DFT results

Formula; Symmetry; Functional; E_ads(O) from RPBE [eV]
(1 1 1) LaMg2Si2 surface; P4/mmm, #123; RPBE; -1.76